A neutral aluminum interstitial (Al_i) in Al2Zr3HfC2 [P3m1, no. 156] (calculated in a cell of 32 atoms) was studied in LAK, where its electronic density of states near the Fermi level (within about 0.4 eV) equals 0.290 states/eV per atom.